At the LAK on r²SCAN geometries level, an O atom (bonded to 1 In, 1 Ga and 1 Zn; 3.56 Å from the defect) at interstitial H (charge -1; as a hydroxyl; nearest metals Ga at 2.4 Å, In at 2.6 Å, In at 2.6 Å, Zn at 3.0 Å and Ga at 3.2 Å) in amorphous InGaZnO4 (cooled at 270 K/ps) (remark: such values missed their lab check; a learned potential made the glass; it may ionize in a larger cell; metals trap two of the electrons, and in HSE06 such forms are almost never as stable as charge +1; includes a lasting rearrangement of the glass) shows a nuclear quadrupole coupling constant C_Q of ¹⁷O of 3.92 MHz.